Calculated properties

| Formula | Space group | Theory | Result |
|---|---|---|---|
| Tl3Pb2NpS6 | C2/m | r2SCAN+rVV10 | electron effective mass along the b axis 2.5 mₑ; me* (11° from c*) 3.7 mₑ; me* (11° from [100]) 9.5 mₑ |
| C26H24N6O4 | P-1 | r2SCAN+rVV10 | electron effective mass along a direction 15° from [1−10] 5.2 mₑ; electron effective mass along a direction 9° from [110] 26 mₑ |
| BaNb3O7N | Cm | r²SCAN | electron effective mass along the b axis 0.38 mₑ; electron effective mass along c 1.1 mₑ |
| C30H48O | P1 | r2SCAN+rVV10 | me* (2° from [100]) 4.6 mₑ; effective electron mass at 4° to the b* axis 19 mₑ |